Simulation summary

Ni2In-type magnesium stannide [No. 194] by DFT (r2SCAN) => density of states within about 0.2 eV of the Fermi level 0.381 states/eV per atom, Drude plasma energy (mean over directions) 7.827 eV, Drude plasma energy (in the basal plane) 8.188 eV, Drude plasma energy (along c) 7.048 eV, resistivity times mean free path, ρλ (mean over directions) 10.48 10⁻¹⁶ Ω m², resistivity times mean free path, ρλ (in the basal plane) 9.892 10⁻¹⁶ Ω m²
Mn2FeRu [Pmm2], at 4 GPa by hybrid DFT (HSE06) => density of states within about 0.2 eV of the Fermi level 0.759 states/eV per atom, mean Fermi velocity 4.199 10⁵ m/s